Calculated properties

- ordered Hf0.5Zr0.5In3 (space group P4/mmm): DFT-r2SCAN N(E) within ~0.4 eV of EF 0.291 states/eV per atom, energy relative to the P4/nmm ordering 0.110 meV/atom